Simulation summary

[RPBE//r²SCAN+rVV10] pristine Ru(0001), 1,3-dimethylimidazol-2-ylidene adsorbed, 1.01 nm² surface unit cell (remark: not checked against measurements): ΔE_ads for the molecularly adsorbed state (negative = stable) = -0.77 eV
[rev-vdW-DF2//r²SCAN+rVV10] amorphous HfO2 with 6.7 OH per nm², HfI4 adsorbed on a full inhibitor layer of ethanol (bound by EtOH + OH* → C2H5O* + H2O; 5.9 per nm²), less one molecule per cell,, 1.19 nm² cell (remark: not checked against measurements; one patch of a glass that a learned potential made): ΔE_ads for the molecularly adsorbed state (negative = stable) = -0.68 eV
[optB88-vdW//r²SCAN+rVV10] pristine Mo(110), tetrakis(dimethylamido)molybdenum adsorbed, 1.12 nm² surface unit cell (remark: not checked against measurements; the adsorbed molecule has a nearly broken bond): ΔE_ads for the molecularly adsorbed state (negative = stable) = -3.87 eV
[rev-vdW-DF2//r²SCAN+rVV10] dried non-crystalline SiO2 featuring exposed, strained Si sites and free OH groups at an areal density of 1.4 nm⁻², MoO2Cl2 adsorbed on a full inhibitor layer of aniline (bound by aniline → C6H6N* + H*; 1.4 per nm²), less one molecule per cell,, 1.45 nm² surface unit cell (remark: not checked against measurements; one patch of a glass that a learned potential made; the slab has a lower form): ΔE_ads for the molecularly adsorbed state (negative = stable) = -0.72 eV